Calculated properties

MnCo$_3$C (No. 221), transition: Curie by PBE linear response, Monte Carlo -> Curie point from linear-response theory 482 K
Fe$_3$Co$_3$Si$_2$ (No. 115), transition: Curie by PBE linear response, Monte Carlo -> Curie point from linear-response theory 1240 K
MnCoSb$_2$ (No. 164), transition: Curie by PBE linear response, Monte Carlo -> Curie point from linear-response theory 302 K
MnV$_3$O$_6$ (No. 1), transition: Curie by PBE+U linear response, Monte Carlo -> Curie point from linear-response theory 169 K
FePdF$_5$ (No. 2), transition: Curie by r²SCAN+U linear response, Monte Carlo -> Curie point from linear-response theory 329 K
MnF3 (C2/c), transition: Curie by PBE+U linear response, Monte Carlo -> Curie point from linear-response theory 157 K
Sr$_2$FeRhO$_6$ (No. 123), transition: Curie by r²SCAN linear response, Monte Carlo -> Curie point from linear-response theory 637 K
Sm$_2$CoCrO$_6$ (No. 14), transition: Curie by r²SCAN linear response, Monte Carlo -> Curie point from linear-response theory 176 K
nickel trifluoride (NiF$_3$) (No. 148), transition: Curie by PBE+U linear response, Monte Carlo -> Curie point from linear-response theory 166 K
Fe$_4$Co$_4$C (No. 139), transition: Curie by PBE linear response, Monte Carlo -> Curie point from linear-response theory 1296 K
Ba2CrRuO6 (P63mc), transition: Curie by r²SCAN linear response, Monte Carlo -> Curie point from linear-response theory 604 K
Y3Fe5O12 (Ia-3d), transition: Curie by r²SCAN+U linear response, Monte Carlo -> Curie point from linear-response theory 442 K [lab value: Curie temperature 560 K (garnet)]
Cs2CoPdF6 (I4/mmm), transition: Curie by PBE+U linear response, Monte Carlo -> Curie point from linear-response theory 334 K
LiFeF$_4$ (No. 2), transition: Curie by r²SCAN linear response, Monte Carlo -> Curie point from linear-response theory 266 K
Mn2RuP2 (P42/nmc), transition: Curie by PBE linear response, Monte Carlo -> Curie point from linear-response theory 915 K
CoOsTaO6 (P42nm), transition: Curie by r²SCAN linear response, Monte Carlo -> Curie point from linear-response theory 303 K